Calculations on Ge in Fd-3m (under a constant hydrostatic pressure of 8 GPa, in shear on (111) along [11-2], other stresses relaxed, stress and strain counted from the hydrostatic state) with r2SCAN yield a Ge–Ge distance for the most elongated Ge–Ge neighbor pair under 17.5% shear strain of 2.415 Å, a Ge–Ge distance for the most elongated Ge–Ge neighbor pair under 21% shear strain of 2.419 Å, a Ge–Ge distance for the most elongated Ge–Ge neighbor pair under 24.5% shear strain of 2.424 Å and a Ge–Ge distance for the most elongated Ge–Ge neighbor pair under 28% shear strain of 2.430 Å.